kagome Sn2Fe3 by r2SCAN+DMFT at 600 K with a fixed double counting => proportion of states on the magnetic ions at the poorer edge of the DMFT band gap, defined as 0 if the gap is absent or set by a broad band 0.00 %, site-averaged persistent magnetic moment μ_Fe in DMFT 1.64 Bohr magnetons
NiSeO4 in Cmcm by r2SCAN+DMFT at 600 K, paramagnetic => maximum root-mean-square z component of the instantaneous local moment in DMFT 1.91 Bohr magnetons, largest dynamically screened local magnetic moment along a single axis in the paramagnetic phase (DMFT) 1.88 Bohr magnetons, calculated energy gap of the paramagnetic state from dynamical mean-field theory 4.47 eV
rhombohedral BeNaAsO4 in R3, no. 146 by DFT-r2SCAN => calculated E_g^dir 4.98 eV
orthorhombic NH4CaCl3 (001) in Pmc2_1, no. 26 by DFT-r2SCAN => γ_surf 0.29 J/m2
Ba(N3)Cl in P21/m by DFT-HSE06 => calculated E_gap 5.36 eV
monoclinic SnHgCu2Te2Se2 in C2, no. 5 by r2SCAN+rVV10 => enthalpy of formation -0.23 eV atom⁻¹
AuGaI4 in I-4, gap: HSE06 by the Bethe-Salpeter equation (on r2SCAN's bands) => BSE-calculated electron–hole binding energy of the lowest-lying spin-singlet exciton 0.251 eV, energy of the first non-dark singlet exciton relative to the lowest singlet 0.000 meV
monoclinic Co2P5O16 in P2/c, no. 13 by r2SCAN+U (remark: the magnetic order is undecided) => magnetic moment per atom 0.04 μ_B/atom
cubic double perovskite WMgPb2O6 by DFT-r2SCAN => crystallographic density D_x 9.42 g cm⁻³, signed distance to the hull of all other phases (positive above) 16 meV atom⁻¹, cohesive energy 5.32 eV atom⁻¹ [measured: WMgPb2O6 (C2221): density = 9190 kg/m³]
cubic ZrCu4Se4 in P-43m, no. 215 by DFT-r2SCAN => crystallographic density D_x 5.87 g cm⁻³, signed distance to the hull of all other phases (positive above) 57 meV atom⁻¹, cohesive energy 4.07 eV atom⁻¹
inverse spinel NiFe2O4 in Imma by r2SCAN+U => largest atom-resolved magnetic moment 3.96 Bohr magnetons, saturation magnetic polarisation J_s 0.32 T, energy gain of the FM state over the most stable alternative spin configuration -207.1 meV per magnetic atom [measured: NiFe2O4 (inverse spinel, Fd-3m): ordered moment = 4.73 μB (for Fe, octahedral B site, neutron diffraction); NiFe2O4 (spinel, Fd-3m): saturation magnetisation = 0.339 T (298 K)]
orthorhombic GaAu (210) in Pnma, no. 62 by DFT (LDA) => γ_surf 1.05 J/m2